Calculated properties

Pd$_2$Ag$_2$Al [I4/mmm, tetragonal], (110) slab, 4.1-Å-thick slab; MS0 (remark: doubtful: it includes the strain energy of another functional's geometry); surface energy: 1.34 J m⁻²
Sn$_2$Ge$_5$ [P$\bar{1}$, triclinic], silicon at the germanium position (site 2 of 5), 1 out of 20; optB86b-vdW; density of states within about 0.4 eV of the Fermi energy: 0.085 states/eV per atom
Sc$_4$MoAl$_3$ [Fmmm, orthorhombic]; r2SCAN (remark: doubtful: the average over energy may be far from the value at the Fermi level itself, and can even change the other way); density of states within about 0.4 eV of the Fermi energy: 0.574 states/eV per atom
NaBGeO4 [I-4], (100) surface, 4.8 Å film; HSE06; computed band-gap energy: 5.94 eV